Simulation summary

| crystal | symmetry | case | method | remark | result |
|---|---|---|---|---|---|
| gaseous W(N2) | - | name: (dinitrogen)tungsten | binary-encounter-Bethe (BEB) theory on Hartree-Fock orbitals with an ωB97M-V threshold | not checked against measurements; its ionization threshold is unsure; Hartree-Fock's electronic state may differ from DFT's; a ground state's spin is unsure | total electron-impact ionization cross section at 50 eV 8.44 Å²; total electron-impact ionization cross section at 70 eV 8.59 Å²; total electron-impact ionization cross section at 100 eV 8.20 Å²; total electron-impact ionization cross section at 200 eV 6.45 Å²; total electron-impact ionization cross section at 500 eV 3.81 Å²; total electron-impact ionization cross section at 1000 eV 2.32 Å² |
| the gas-phase reaction Si(nPr)Cl3 + HF → SiFCl3 + C3H8 | - | - | transition-state theory on ωB97M-V//PBE0-D3(BJ) | not checked against measurements; the barrier from the reactants' complex may be much higher | log10 of the rate per molecule in s⁻¹ under 100 Pa of the co-reactant (200 °C) -16.2; log10 of the rate per molecule in s⁻¹ under 100 Pa of the co-reactant (300 °C) -13.0; log10 of the rate per molecule in s⁻¹ under 100 Pa of the co-reactant (400 °C) -10.7 |
| 4H-SiC | - | nitrogen-nitrogen pair (N_{i}–N_{i}), 4H stacking, Q = +1, electron spin 1/2, roughly C1 defect geometry | r2SCAN on HSE06 geometries | this charge is never the stable one | net spin on all the C atoms 0.42 electrons; net spin on all the N atoms 0.36 electrons; net spin on all the Si atoms 0.22 electrons |
| amorphous InGaZnO4 (cooled at 3 K/ps) | - | defect-free, quenched sample 2 | r2SCAN ΔSCF | such values missed their lab check; a learned potential made the glass | change in the mean binding-energy difference O 1s less In 3d (relative to crystalline In2O3) 0.17 eV; change in the mean binding-energy difference O 1s less Ga 2p (relative to crystalline β-Ga2O3) -0.30 eV; change in the mean binding-energy difference O 1s less Zn 2p (relative to crystalline ZnO) -0.43 eV |
| tetragonal (P42/nmc) HfO2 with Al on 6.25% of the cation sites and compensating vacancies on 1.56% of the O sites | - | clamped to the polar phase's (001) plane at +3% biaxial strain, in its own lowest orientation, one quasi-random Hf30Al2O63 cell | HSE06 on r2SCAN+rVV10 geometries | the same calculation in r2SCAN+rVV10 missed its lab check; the tetragonal cell is distorted, and is tetragonal only on average | energy relative to the monoclinic film 119.4 meV per formula unit |
| SiClI2_ads → SiClI_ads + I_ads on silicon-terminated NiSi2(111) | - | - | harmonic transition-state theory on rev-vdW-DF2 | this method missed its lab check on barriers | log10 of the forward rate constant in s⁻¹ (200 °C) 7.5; log10 of the forward rate constant in s⁻¹ (300 °C) 8.4; log10 of the forward rate constant in s⁻¹ (400 °C) 9.1; log10 of the backward rate constant in s⁻¹ (300 °C, per site at unit coverages) 7.3 |
| α-Al2O3 | - | bromine hopping between interstitial positions, path: the lowest for long-range travel, charge +1 | GGA-PBEsol | not checked against measurements | migration barrier 1.16 eV |
| GaP | F-43m, no. 216 | B_Ga at the ISF on the (111) plane, q = 0, with respect to the same defect in the bulk | HSE06 on r2SCAN geometries (VASP) | not checked against measurements | site energy (0.4 Å from the fault's middle towards the cation face, in hexagonal stacking) 0.044 eV; site energy (2.8 Å from the fault's middle towards the anion face, in hexagonal stacking) 0.063 eV; site energy (3.6 Å from the fault's middle towards the cation face, in cubic stacking) -0.008 eV |
| a C vacancy near the interface of SiO2 on 4H-SiC(11-20) | - | 2.2 Å into the 4H-SiC from interface 2, at a site bonded to 4 Si | HSE | one site in one model; the defect moves or rebonds away from this site; this method missed its lab check | transition level above valence band of 4H-SiC (+2/+1) 0.09 eV; transition level below conduction band of 4H-SiC (+2/+1) 3.04 eV; transition level above valence band of amorphous SiO2 (+2/+1) 2.21 eV; transition level below conduction band of amorphous SiO2 (+2/+1) 5.26 eV; transition level above valence band of 4H-SiC (+1/0) 1.65 eV; transition level below conduction band of 4H-SiC (+1/0) 1.48 eV |
| Si(100)-(2×1) with two H per dimer, one on each dimer atom | - | reaction [C4H9O3P]H* + Hf(NMe2)4 → [C4H9O3P]Hf(NMe2)3* + HNMe2 (Hf(NMe2)4 = tetrakis(dimethylamido)hafnium) at a full inhibitor layer of butylphosphonic acid (bound by BuPO3H2 + H* → PC4H10O3* + H2; 5.1 per nm²), A = 1.18 nm², P = 10 Pa | transition-state theory on r2SCAN+rVV10 | not checked against measurements; from a constrained structure, not a true saddle; the final products' energy is unknown; with estimated vibrations | log10 of the net rate per site in s⁻¹, ignoring competing reactions (150 °C) -47.1; log10 of the net rate per site in s⁻¹, ignoring competing reactions (250 °C) -39.1; log10 of the net rate per site in s⁻¹, ignoring competing reactions (350 °C) -33.7 |
| the reaction AlH2(Cp)* → AlH(Cp)* + H* on Al/Ir-terminated IrAl(110) | - | - | harmonic transition-state theory on optB88-vdW//rev-vdW-DF2 | the same calculation in rev-vdW-DF2 missed its lab check on barriers; the saddle has no imaginary mode on a rigid slab | log10 of the backward rate constant in s⁻¹ (300 °C, per site at unit coverages) 10.4; log10 of the reaction probability per collision from the gas (300 °C) 0.0 |
| single Na atom on free-standing ML 1H-MoSe2 with a pair of nearest-neighbour vacant Se columns | - | - | HSE06+rVV10 on r2SCAN+rVV10 geometries | the same calculation in r2SCAN+rVV10 missed its lab check | binding energy (at its deepest site, against the free atom, positive if bound) 2.54 eV; energy relative to the free atom (at the transition state for passing through) -0.95 eV; energy relative to an adatom on the pristine sheet (at its deepest site) -1.38 eV; energy relative to an adatom on the pristine sheet (at the transition state for passing through) 0.21 eV |
| bare Mo(110) | - | reaction ZnEt2 → C4H9Zn* + H* (by C-H scission; ZnEt2 = diethylzinc), 1.12 nm² cell | optB88-vdW//r2SCAN+rVV10 | not checked against measurements; other bonds change too | reaction energy (from the separated reactants to the adsorbed products, with the surface annealed) -2.74 eV |
| gas-phase dissociative ionization e⁻ + Mo(cod)(CO)2 → Mo(CO)2 + cod⁺ + 2 e⁻ | - | cod: 1,5-cyclooctadiene | B2GP-PLYP-D3(BJ)//ωB97X-D3(BJ) | not checked against measurements; a ground state's spin is unsure | thermochemical threshold energy at 0 K 11.82 eV |
| gas-phase dissociative ionization e⁻ + RuMeF → RuMe⁺ + F + 2 e⁻ | - | - | r2SCAN-D4//ωB97X-D3(BJ) | not checked against measurements; a ground state's spin is unsure | thermochemical threshold energy at 0 K 12.16 eV |
| amorphous InZnO_x (In/Zn = 1/1) | - | O atom (bonded to 3 In and 1 Zn; 3.51 Å from the defect) at interstitial H (charge -1; as a hydroxyl; nearest metals Zn at 2.3 Å, In at 2.5 Å, In at 2.6 Å, In at 2.8 Å and In at 2.8 Å) | r²SCAN | not checked against measurements; a learned potential made the glass; metals trap two of the electrons, and in HSE06 such forms are almost never as stable as charge +1; includes a lasting rearrangement of the glass; without the cell's charged background, about 0.2 eV higher per unit of positive charge; with the core hole its sign may differ | initial-state O 1s binding-energy shift (relative to its element's mean in the defect-free film) 0.04 eV; initial-state O 1s binding-energy shift (relative to the same atom without the defect) -0.07 eV |
| ordered Hf0.5Zr0.5O2 | Pc, no. 7 | carbon-vacancy pair (CO–VO), polar orthorhombic phase, Hf and Zr in alternate (001) planes, charge +1, spin 1/2, on the O site with 2 Hf and 2 Zr at a mean 2.19 Å and the O site with 2 Hf and 2 Zr at a mean 2.19 Å, about C1 symmetry, nucleus: C with 2 Hf at 2.15 to 2.19 Å and 2 Zr at 2.32 to 2.45 Å, part of the defect and with the most spin | HSE | this charge is never the stable one | principal ¹³C hyperfine value (smallest in size) -18.5 MHz; principal ¹³C hyperfine value (middle in size) -20.2 MHz; principal ¹³C hyperfine value (largest in size) 152 MHz; core-polarization part of the isotropic ¹³C hyperfine coupling -67.8 MHz |
| amorphous Si3N4 with 4.3 NH2 and 4.3 NH per nm² | - | 2,2,6,6-tetramethyl-3,5-heptanedione (enol) adsorbed, 2.33 nm² cell | transition-state theory on ωB97M-V//r2SCAN+rVV10 | not checked against measurements; one patch of a glass that a learned potential made; the slab has a lower form | Arrhenius activation energy of molecular desorption (250 °C) 0.86 eV; log10 of the rate constant of molecular desorption in s⁻¹ (150 °C) 7.7; log10 of the rate constant of molecular desorption in s⁻¹ (250 °C) 9.7; log10 of the rate constant of molecular desorption in s⁻¹ (350 °C) 11.0; log10 of the rate constant of molecular desorption in s⁻¹ (450 °C) 11.9 |
| Ge(001)-(2×1):H | - | neutral Sb atom on Ge's site, periodic surface cell, 1.28 nm² | HSE06-D3(BJ)//r2SCAN+rVV10 | r2SCAN+rVV10 missed its lab check | segregation energy from the ninth atomic layer to the sixth atomic layer (negative if favourable) -0.05 eV; segregation energy from the ninth atomic layer to the top atomic layer, with that site's H gone to the gas as ½ H2 (negative if favourable) -1.35 eV |
| Cl-covered monoclinic HfO2(-111), 9.2 Cl atoms/nm² | - | reaction Hf(NMe2)* + 3 Cl* → Hf vacancy + HfCl3(NMe2)(g) at a top Hf atom (originally bonded to 4 O and 3 Cl), 1.31 nm^2 surface supercell | rev-vdW-DF2//r2SCAN+rVV10 | not checked against measurements; includes the strain of a crowded layer; may include a rearrangement of the surface | desorption energy of the etch product 1.35 eV |
| CH3CH2CH(a) → CH3CH2C(a) + H(a) on the Ru(0001) facet | - | - | optB88-vdW//rev-vdW-DF2 | the same calculation in rev-vdW-DF2 missed its lab check | activation barrier from the adsorbed reactant 0.03 eV |
| the gas-phase abstraction GeCl2 + H → GeCl + HCl | - | - | ωB97X-D3(BJ) | - | Ge-Cl distance (reacting bond in the first reactant) 2.17 Å; Ge-Cl Mayer bond order (reacting bond in the first reactant) 1.10; Hirshfeld charge on the Ge in the first reactant 0.37 e |
| TiN | Fm-3m, no. 225 | unsupported Ø 0.75 nm nanowire with [110] axial orientation, made, 14 atoms per unit cell, composition Ti7N7 | r²SCAN | this method missed its lab check on elements' work functions; magnetic here, unlike the bulk, perhaps spuriously | work function 3.89 eV |
| Al2Y | Fd-3m, no. 227 | Cl substituting for Al in an off-center position | GGA-PBEsol | not checked against measurements | formation energy relative to that of Cl's most stable site (extreme Al-rich limit, where a native defect costs no energy) 1.82 eV; formation energy relative to that of Cl's most stable site (extreme Y-rich limit, where a native defect costs no energy) 0.00 eV; formation energy relative to that of Cl's most stable site (chemical potentials midway between their two extremes) 0.02 eV |